Simulation summary

the gas-phase reaction SiBr2(CH3)2 → SiBr2CH3 + CH3 / optB88-vdW//PBE0-D3(BJ) (remark: not checked against measurements) / reaction enthalpy at 298 K 355.1 kJ mol⁻¹